DFT results

Zn<sub>2</sub>CdMgTeS<sub>3</sub> in Cm, No. 8
functional: PET-OMAD-S (machine-learned potential)
formation energy per atom: -0.8 eV/atom

SbSeS in Cm, No. 8
functional: LDA
remark: doubtful: it includes the strain energy of another functional's geometry
formation energy per atom: -0.2 eV/atom

B<sub>5</sub>As<sub>2</sub>P<sub>3</sub> in R3m, No. 160
functional: r²SCAN
formation energy per atom: -0.3 eV/atom

Al<sub>5</sub>GaPAs<sub>5</sub> in P3m1, No. 156
functional: vdW-DF2
remark: doubtful: it includes the strain energy of another functional's geometry
formation energy per atom: -0.6 eV/atom

Ca<sub>4</sub>KSb<sub>3</sub> in P4/mmm, No. 123
functional: MACE-MPA-0 (machine-learned potential)
formation energy per atom: -0.8 eV/atom

AlMnV in I4mm, No. 107
functional: SCAN+rVV10
formation energy per atom: -0.3 eV/atom

Cu2NiSiS4 in I-42m
functional: PBEsol
remark: not the ground state
formation energy per atom: -0.5 eV/atom

GaAuZr<sub>2</sub> in I4/mmm, No. 139
functional: r²SCAN
formation energy per atom: -0.6 eV/atom

Zn<sub>5</sub>S<sub>4</sub>Se in I-4, No. 82
functional: BLYP
remark: doubtful: it includes the strain energy of another functional's geometry
formation energy per atom: -0.8 eV/atom

SnAlV<sub>6</sub> in Pm-3, No. 200
functional: AM05
remark: doubtful: it includes the strain energy of another functional's geometry
formation energy per atom: -0.1 eV/atom

CdMgSeTe in I212121
functional: PBEsol+D3(BJ)
remark: doubtful: it includes the strain energy of another functional's geometry
formation energy per atom: -0.6 eV/atom

Hg<sub>2</sub>SrGe<sub>2</sub> in I4/mmm, No. 139
functional: LAK
remark: doubtful: it includes the strain energy of another functional's geometry
formation energy per atom: 0.1 eV/atom

NaLiMgSe2 in P3m1
functional: PET-OMat-S (machine-learned potential)
formation energy per atom: -1.2 eV/atom

InCuBa in P-6m2, No. 187
functional: HSE06
formation energy per atom: -0.2 eV/atom

Ca4LaY3Zn4 in Cm
functional: SevenNet-0 (machine-learned potential)
formation energy per atom: -0.2 eV/atom

ScZrRuCo in P4mm
functional: r²SCAN
formation energy per atom: -0.5 eV/atom

La2ScIn3Te6 in Cm
functional: PBEsol
formation energy per atom: -0.9 eV/atom

PdIr<sub>2</sub>Ti<sub>3</sub> in P4/mmm, No. 123
functional: r²SCAN
formation energy per atom: -0.8 eV/atom

Al<sub>2</sub>In<sub>2</sub>N<sub>3</sub>As in Pm, No. 6
functional: PBEsol
formation energy per atom: -0.2 eV/atom

Cd<sub>6</sub>Se<sub>3</sub>TeS<sub>2</sub> in P31m, No. 157
functional: HSE06
formation energy per atom: -0.7 eV/atom

BeZn3Se4 in P-4m2
functional: MACE-MPA-0+D3(BJ) (machine-learned potential)
formation energy per atom: -0.7 eV/atom

NiZr<sub>2</sub>P in Amm2, No. 38
functional: HSE06
formation energy per atom: -1.1 eV/atom

In<sub>2</sub>SeBr<sub>3</sub>Cl in Fmm2, No. 42
functional: HSE06
formation energy per atom: -0.5 eV/atom

In<sub>4</sub>N<sub>3</sub>P in Pm, No. 6
functional: r²SCAN
formation energy per atom: 0.0 eV/atom